Calculated properties

According to HSE06 hybrid DFT, Ag5 Pt1 in Pmmm (remark: without LO-TO splitting) has a top optical phonon of 164 cm-1.
According to HSE06 hybrid DFT, CdTi2C in R3m (remark: without LO-TO splitting) has a top optical phonon of 656 cm-1.
At the MACE-MPA-0 (machine-learned potential) level, MgPb5ZnTe7 in R3m (remark: without LO-TO splitting) shows a top optical phonon of 239 cm-1.
At the r2SCAN meta-GGA level, Ba2 Lu2 O5 in P4/mmm ((001)-plane biaxial strain: +3%, cell clamped out of plane) (remark: without LO-TO splitting) shows a top optical phonon of 716 cm-1.
At the PET-OMat-S (machine-learned potential) level, CaVO3 in Cmcm (remark: without LO-TO splitting) shows a top optical phonon of 900 cm-1.
According to PET-OMat-S (machine-learned potential), HfMo3N4 in Pm-3m (remark: without LO-TO splitting) has a top optical phonon of 507 cm-1.
At the PET-OMat-S (machine-learned potential) level, Y8Si5C in I-4 (+1.2% biaxial strain in the (001) plane) (remark: without LO-TO splitting) shows a top optical phonon of 341 cm-1.
According to HISS, KFe2IO6 in R3 (remark: without LO-TO splitting) has a top optical phonon of 788 cm-1.
At the r2SCAN meta-GGA level, Cr1 Ir1 Ta2 in P4/mmm (P = 8 GPa) (remark: without LO-TO splitting) shows a top optical phonon of 294 cm-1.
According to DFT (PBEsol), Zr2PdNi3Al2 in P3m1 (remark: without LO-TO splitting) has a top optical phonon of 349 cm-1.
At the PET-MAD-S 1.6 (machine-learned potential) level, Al4 As2 N1 P1 in P4̄2m (-1% isotropic strain within the (001) plane) (remark: without LO-TO splitting) shows a top optical phonon of 516 cm-1.
According to PET-OMat-S (machine-learned potential), SrMoF6 in R-3 (remark: without LO-TO splitting) has a top optical phonon of 610 cm-1.
According to DFT-LDA, S2 Sb2 Se1 in R3̄m (remark: doubtful: it relaxed to a cell whose proportions differ from the given one's by over 8%; without LO-TO splitting) has a top optical phonon of 279 cm-1.
At the DFT (PBEsol) level, ordered NbAs₀.₁₂₅P₀.₈₇₅ in Cmm2 (P = 3 GPa) (remark: without LO-TO splitting) shows a top optical phonon of 418 cm-1.
At the rev-vdW-DF2 level, Pt2B in P63/mmc (+3.38% shear strain between [0001] and [11-20]) (remark: without LO-TO splitting) shows a top optical phonon of 529 cm-1.
According to r2SCAN meta-GGA, O1 S2 Sr3 in P3̄m1 (remark: without LO-TO splitting) has a top optical phonon of 337 cm-1.